Simulation summary

Formula; Symmetry; Case; Method; Formation energy [eV]
CaSc₂Cu₉; C2/m; V_Sc×, 36-atom supercell, elemental reference states; PET-OMat-S (machine-learned potential); 1.8